Calculated properties

Within GGA-PBE, GdMg8 [P-3m1] is found to have a ΔEf of -0.01 eV per atom.
SnO2 [Pnma] was studied in r²SCAN+rVV10, where its ΔEf equals -1.84 eV per atom. Experimentally, SnO2 (rutile, P42/mnm) has a formation enthalpy of -138.8 kcal/mol.
NbTlCs₂Te₄ [I4̄2m, #121] was studied in r²SCAN+rVV10, where its net magnetic moment μ equals 0.00 μ_B/atom.
Within HSEsol, B1 CdSe is found to have a calculated direct band gap of 1.91 eV, a ρ_calc of 7.17 g/cm³ and a decomposition energy ΔEd (compound minus competing phases) of 121 meV per atom. As measured, CdSe (wurtzite, P63mc) has a density of 5.6738 g/cm³ (298 K, X-ray density). As measured, CdSe (α, P63mc) has a band gap of 1.74 eV (298 K).
Within HSE, Cs₂C₇N₁₀ [P1, #1] is found to have a calculated energy gap of 3.37 eV.
Within r²SCAN+U, tetragonal Co₃La₄O₁₀ (remark: the magnetic order is undecided) is found to have a largest local moment of 2.19 μ_B, a saturation magnetisation μ_0M_s of 0.17 T, a spin polarization ratio at the Fermi energy (absolute value) of 100 % and a FM stabilisation energy against the most favourable competing order of 1 meV per magnetic atom.
Within r²SCAN+rVV10, fully quasi-harmonic, Ag₂Te [P2₁2₁2₁, #19] is found to have a direction-averaged CLTE at 300 K (full QHA with r2SCAN) of 21.4 ×10⁻⁶ K⁻¹.
YBO₃ [P2₁2₁2₁, #19] was studied in r²SCAN, where its ΔEf equals -3.29 eV per atom.
Within r²SCAN, Y2Mg3Zn3 [R3m] is found to have a shear modulus G of 36 GPa and an E of 90 GPa. Measurements on Y2Mg3Zn3 (W phase, Fm-3m) find a Young's modulus of 56 GPa (phase within cast Mg-Zn-Y-Mn alloy, 5 mN load, nanoindentation).
SnZnNa₂S₄ [I4̄, #82] (compare: mixture) was studied in LDA against the same mixture, where its energy above the competing phase assemblage in the local-density approximation equals 59 meV per atom.
FeNiCs₂O₄ [I4̄, #82] was studied in r²SCAN+U, where its ρ_calc equals 5.10 g/cm³ and its decomposition energy ΔEd (compound minus competing phases) equals 28 meV per atom.
Within r²SCAN, OsGaSr₂O₆ [P4/mmm, #123] is found to have a mean atomic volume of 12.1 Å³ per atom.
Rh₃KGe₂Sb [I4/mmm, #139] (no spin) was studied in r²SCAN+rVV10, where its ρ_calc equals 6.67 g/cm³, its energy of cohesion equals 4.59 eV per atom and its DOS(EF) equals 0.394 per eV per atom.
Within r²SCAN+rVV10, Tl₂Li₁₀S₇ [P3m1, #156] is found to have a mean atomic volume of 18.1 Å³ per atom.
RhNiCa [P4₁22, #91] was studied in r²SCAN, where its mean atomic volume equals 16.2 Å³ per atom.
Within r²SCAN, GaZnKAs₂ [P3m1, #156] is found to have a compression modulus of 42 GPa.